Calculated properties

| Compound | Symmetry | Theory | Mean atomic volume [Å^3/atom] |
|---|---|---|---|
| CsTmS₂ | P6₃/mmc | HSE06 | 28.4 |